Simulation summary

crystal, system, method, remark, result
In-Ga-O in the amorphous phase (In:Ga at. ratio 2:1), "O atom (bonded to 4 In; 3.48 Å from the defect) at interstitial H (charge -1; as H on metal; nearest metals In at 1.8 Å, In at 1.9 Å, In at 2.9 Å, In at 3.0 Å and Ga at 3.7 Å)", LAK on r2SCAN geometries, such values missed their lab check; a learned potential made the glass; usually not the lowest form at this charge, ¹⁷O C_Q 1.53 MHz
Ga-Zn-O in the amorphous phase (Ga:Zn at. ratio 5:1), "O atom (bonded to 2 Ga and 1 Zn; 3.77 Å from the defect) at interstitial H (charge +1; as a hydroxyl; nearest metals Ga at 2.5 Å, Ga at 2.5 Å, Ga at 2.8 Å, Zn at 3.1 Å and Zn at 3.3 Å)", r2SCAN, such values missed their lab check; a learned potential made the glass, ¹⁷O C_Q 6.01 MHz; electric-field-gradient (EFG) asymmetry η 0.72
In-Zn-O in the amorphous phase (In:Zn at. ratio 1:5), "O atom (bonded to 2 In and 2 Zn; 3.22 Å from the defect) at an O vacancy holding one H (charge +1; as H on metal; the missing O was bonded to 4 Zn; nearest metals Zn at 1.9 Å, Zn at 2.0 Å, Zn at 2.1 Å, Zn at 2.1 Å and Zn at 3.5 Å)", HSE06 on r2SCAN geometries, such values missed their lab check; a learned potential made the glass, ¹⁷O C_Q 2.90 MHz
amorphous 1:2:1 indium-gallium-zinc oxide, "O atom (bonded to 3 In; 3.12 Å from the defect) at an O vacancy holding two H (charge 0; as two H on metals; the missing O was bonded to 2 In, 1 Ga and 1 Zn; nearest metals Zn at 2.1 Å, In at 2.2 Å, Ga at 2.3 Å, In at 2.4 Å and In at 3.3 Å)", LAK on r2SCAN geometries, such values missed their lab check; a learned potential made the glass, ¹⁷O C_Q 4.39 MHz
In-Ga-O in the amorphous phase (In:Ga at. ratio 1:5), "O atom (bonded to 1 In and 2 Ga; 2.97 Å from the defect) at an O vacancy (charge +2; the missing O was bonded to 1 In and 2 Ga; nearest metals Ga at 2.2 Å, In at 2.3 Å, Ga at 2.7 Å, Ga at 2.9 Å and Ga at 3.3 Å)", LAK on r2SCAN geometries, such values missed their lab check; a learned potential made the glass, ¹⁷O C_Q 3.30 MHz
InGaZnO₄ (amorphous), "O atom (bonded to 1 In, 1 Ga and 1 Zn; 3.33 Å from the defect) at an O vacancy with one H 2.7 Å away (charge -1; as H on metal; the missing O was bonded to 1 In and 2 Zn; the metals nearest to the vacant site are Zn at 1.2 Å, Zn at 1.8 Å, In at 2.3 Å, Ga at 2.9 Å and Ga at 2.9 Å)", LAK on r2SCAN geometries, "such values missed their lab check; a learned potential made the glass; metals trap two of the electrons, and in HSE06 such forms are almost never as stable as charge +1", ¹⁷O C_Q 4.47 MHz
amorphous In-Ga oxide (In:Ga = 1:2), "O atom (neighbours Ga at 1.84 Å (which has 4 O), In at 2.10 Å (6 O), In at 2.16 Å (5 O); 2.51 Å from the defect) at interstitial H (charge -1; as H on metal; nearest metals In at 1.8 Å, In at 1.9 Å, Ga at 2.6 Å, Ga at 3.0 Å and Ga at 3.1 Å)", r2SCAN, such values missed their lab check; a learned potential made the glass; usually not the lowest form at this charge; includes a lasting rearrangement of the glass, ¹⁷O C_Q 5.12 MHz; electric-field-gradient (EFG) asymmetry η 0.48
Ga-Zn-O in the amorphous phase (Ga:Zn at. ratio 1:2), "O atom (bonded to 3 Ga; 3.48 Å from the defect) at interstitial H (charge -1; as a hydroxyl; nearest metals Zn at 2.4 Å, Zn at 2.4 Å, Zn at 2.4 Å, Zn at 2.7 Å and Ga at 2.9 Å)", LAK on r2SCAN geometries, "such values missed their lab check; a learned potential made the glass; it may ionize in a larger cell; metals trap two of the electrons, and in HSE06 such forms are almost never as stable as charge +1; includes a lasting rearrangement of the glass", ¹⁷O C_Q 4.40 MHz
amorphous 2:1:3 indium-gallium-zinc oxide, "O atom (bonded to 1 In and 3 Zn at 1.97 to 2.28 Å), defect-free quenched configuration #5", HSE06 on r2SCAN geometries, such values missed their lab check; a learned potential made the glass, ¹⁷O C_Q -1.25 MHz
amorphous 2:1:1 indium-gallium-zinc oxide, "O atom (bonded to 2 In, 1 Ga and 1 Zn at 2.00 to 2.23 Å), defect-free quenched configuration #8", r2SCAN, such values missed their lab check; a learned potential made the glass, ¹⁷O C_Q -2.13 MHz; electric-field-gradient (EFG) asymmetry η 0.44
amorphous In-Ga-Zn oxide (In:Ga:Zn = 2:3:1), "O atom (bonded to 3 In and 1 Ga at 2.11 to 2.26 Å), defect-free, quenched sample 6", HSE06 on r2SCAN geometries, such values missed their lab check; a learned potential made the glass, ¹⁷O C_Q 3.03 MHz
Ga₂O₃ (amorphous), "O atom (bonded to 3 Ga; to 2 Ga without the defect; 3.79 Å from the defect) at an O vacancy holding one H (charge +1; as H on metal; the missing O was bonded to 3 Ga; nearest metals Ga at 1.8 Å, Ga at 2.1 Å, Ga at 2.4 Å, Ga at 3.2 Å and Ga at 3.5 Å)", LAK on r2SCAN geometries, such values missed their lab check; a learned potential made the glass, ¹⁷O C_Q 5.30 MHz
amorphous 1:4:1 indium-gallium-zinc oxide, "O atom (bonded to 2 In, 1 Ga and 1 Zn; to 1 In, 1 Ga and 1 Zn without the defect; 3.90 Å from the defect) at an O vacancy holding one H (charge -1; as H on metal; the missing O was bonded to 2 Ga; nearest metals Ga at 1.9 Å, Ga at 2.3 Å, Zn at 2.6 Å, Ga at 2.9 Å and Zn at 3.0 Å)", r2SCAN, "such values missed their lab check; a learned potential made the glass; metals trap two of the electrons, and in HSE06 such forms are almost never as stable as charge +1; the sign means little, as η is near 1", ¹⁷O C_Q -3.44 MHz; electric-field-gradient (EFG) asymmetry η 0.94
amorphous Ga-Zn oxide (Ga:Zn = 2:1), "O atom (bonded to 1 Ga and 3 Zn; 3.95 Å from the defect) at interstitial H (charge +1; as a hydroxyl; nearest metals Zn at 2.4 Å, Zn at 2.5 Å, Ga at 2.6 Å, Zn at 2.7 Å and Ga at 3.0 Å)", HSE06 on r2SCAN geometries, such values missed their lab check; a learned potential made the glass; includes a lasting rearrangement of the glass, ¹⁷O C_Q -3.37 MHz
In-Zn-O in the amorphous phase (In:Zn at. ratio 1:2), "O atom (bonded to 1 In and 3 Zn; 2.90 Å from the defect) at interstitial H (charge -1; as H on metal; nearest metals Zn at 1.8 Å, In at 2.0 Å, In at 2.1 Å, Zn at 2.9 Å and Zn at 2.9 Å)", r2SCAN, "such values missed their lab check; a learned potential made the glass; usually not the lowest form at this charge; includes a lasting rearrangement of the glass; the sign means little, as η is near 1", ¹⁷O C_Q 1.99 MHz; electric-field-gradient (EFG) asymmetry η 0.94
Ga-Zn-O in the amorphous phase (Ga:Zn at. ratio 1:5), "O atom (bonded to 4 Zn; 3.15 Å from the defect) at an O vacancy (charge 0; the missing O was bonded to 1 Ga and 2 Zn; nearest metals Ga at 1.5 Å, Zn at 1.5 Å, Zn at 2.2 Å, Zn at 3.2 Å and Zn at 3.6 Å)", LAK on r2SCAN geometries, such values missed their lab check; a learned potential made the glass, ¹⁷O C_Q 2.64 MHz